rev-vdW-DF2 predicts that ZrMo$_3$S$_8$ (Imm2, orthorhombic) (biaxial ε$_∥$ = -1%, (010) plane) has an E$_{strain}$ of 2.975 meV/atom and an average in-plane normal stress (+ tensile, − compressive) of -2.444 GPa.
DFT (r2SCAN) predicts that BaSrZr$_2$O$_6$ (Imm2, orthorhombic) (uniaxially strained by +1% along [100]) has an E$_{strain}$ of 0.949 meV/atom and a uniaxial stress (tension positive) of 2.313 GPa.
PET-OMat-S (machine-learned potential) predicts that Hf$_3$TiTa$_4$Si$_4$ (Amm2, orthorhombic) ([010] axis strained by -3%, remaining dimensions unchanged) has an E$_{strain}$ of 18.46 meV/atom and a uniaxial stress (tension positive) of -11.70 GPa.
DFT-PBEsol predicts that CsHgNO$_3$Cl$_2$ (P6$_3$/mmc, hexagonal) (biaxial ε$_∥$ = +0.5%, (10-10) plane) has an E$_{strain}$ of -0.042 meV/atom and an average in-plane normal stress (+ tensile, − compressive) of 0.096 GPa.
PET-OMAD-S+D3(BJ) (machine-learned potential) gives Hg7Se5Te2 (R3m) (+1.5% biaxial strain in the (0001) plane) an E$_{strain}$ of 3.126 meV/atom and an average in-plane normal stress (+ tensile, − compressive) of 1.139 GPa.
rev-vdW-DF2 gives LiO$_2$Br (P4$_2$/ncm, tetragonal) (biaxial ε$_∥$ = +2.4%, (001) plane) an E$_{strain}$ of 1.957 meV/atom and an average in-plane normal stress (+ tensile, − compressive) of 1.036 GPa.
r2SCAN+D3(BJ) predicts that COSe (R3m, rhombohedral) (+4.5% biaxial strain parallel to (10-10), zero out-of-plane strain) has an E$_{strain}$ of 4.686 meV/atom and an average in-plane normal stress (+ tensile, − compressive) of 0.585 GPa.
DFT-PBEsol gives TaNb$_6$ (I4/mmm, tetragonal) (biaxial ε$_∥$ = +1.6%, (001) plane) (remark: doubtful) an E$_{strain}$ of 5.551 meV/atom.
PET-MAD-S 1.6+D3(BJ) (machine-learned potential) gives CaBi$_2$O$_6$ (P-31m, trigonal) (biaxial ε$_∥$ = -0.5%, (10-10) plane) an E$_{strain}$ of 0.294 meV/atom and an average in-plane normal stress (+ tensile, − compressive) of -0.674 GPa.
DFT-PBEsol predicts that Co$_2$RhNi$_2$Al$_5$ (Amm2, orthorhombic) (biaxial ε$_∥$ = +1%, (010) plane) has an E$_{strain}$ of 2.822 meV/atom and an average in-plane normal stress (+ tensile, − compressive) of 3.659 GPa.
vdW-DF gives CS$_2$ (P4$_2$/mnm, tetragonal) (biaxial ε$_∥$ = +0.75%, (001) plane) an E$_{strain}$ of 0.095 meV/atom and an average in-plane normal stress (+ tensile, − compressive) of 0.069 GPa.
EAM (force field) gives Ti$_2$Ta$_5$ (R-3m, rhombohedral) ([11-20] axis strained by +2%, remaining dimensions unchanged) an E$_{strain}$ of 5.387 meV/atom and a uniaxial stress (tension positive) of 4.731 GPa.
SG4 predicts that Sn$_4$PbSe$_5$ (I4/m, tetragonal) (uniaxially strained by +2.4% along [100]) has an E$_{strain}$ of 4.209 meV/atom and a uniaxial stress (tension positive) of 2.119 GPa.
SevenNet-l3i5 (machine-learned potential) predicts that stannite Cu$_2$ZnSiTe$_4$ (I-42m, tetragonal) (biaxial ε$_∥$ = +1.6%, (001) plane) has an E$_{strain}$ of 2.445 meV/atom and an average in-plane normal stress (+ tensile, − compressive) of 0.898 GPa.
MACE-MPA-0 (machine-learned potential) gives Pb5S2SeTe2 (I4mm) (+0.8% biaxial strain in the (110) plane) an E$_{strain}$ of 0.965 meV/atom and an average in-plane normal stress (+ tensile, − compressive) of 0.593 GPa.
PET-OMat-S (machine-learned potential) gives Li$_2$PbSnS$_2$Se$_2$ (P2, monoclinic) (biaxial ε$_∥$ = +1.5%, (001) plane) (remark: doubtful) an E$_{strain}$ of 0.590 meV/atom and an average in-plane normal stress (+ tensile, − compressive) of 0.074 GPa.